Simulation summary

[DFT (PBE)] orthorhombic dicalcium stannide(001) surface, d_slab = 4.8 Å: mean nearest-neighbour distance = 3.117 angstrom, film thickness t from the outermost nuclear positions = 4.683 angstrom, minimum interatomic distance = 3.041 angstrom
[PBE+D3(BJ)] Hg3B2O6 (R-3c), sheet, 2 layers: mean nearest-neighbour distance = 1.560 angstrom, height difference Δz between the highest and lowest atoms = 3.023 angstrom, average interlayer spacing = 2.364 angstrom
[DFT (PBEsol)] nickel monoaluminide, slab model of the (110) surface, roughly 10 Å in thickness, outermost Al sites occupied by Fe: mean nearest-neighbour distance = 2.429 angstrom, height difference Δz between the highest and lowest atoms = 8.097 angstrom, substituent–host nearest-neighbor distance in the film = 2.453 angstrom
[DFT (PBEsol)] MoZrN2(11-20) surface (P-6m2, no. 187), d_slab = 7.4 Å: mean nearest-neighbour distance = 2.098 angstrom, film thickness t from the outermost nuclear positions = 6.093 angstrom, minimum interatomic distance = 1.982 angstrom